Simulation summary

Q: What does LDA give for a two-dimensional crystal of TiSnSe4 [P21/m, monoclinic] (1 layer)?
A: The valence band maximum below the vacuum level is 5.81 eV.

Task: estimate the r2SCAN result for a neutral Ti monovacancy (site 1 of 3) in HfZr2Ti3N6 [P1, triclinic] (36-atom cell, from the pure elements).
Answer: defect formation energy 2.64 eV

Q: What does PBE give for V4Co3Ni5Sn4 [P-43m, cubic]?
A: The net magnetization is 0.02 Bohr magnetons per atom.

Q: What does PBE+D3 give for a (11-20)-oriented surface of TlAuP2 [R3m, rhombohedral] (8.1 Å film) (remark: doubtful: it includes the strain energy of another functional's geometry)?
A: The surface energy is 0.62 J m-2.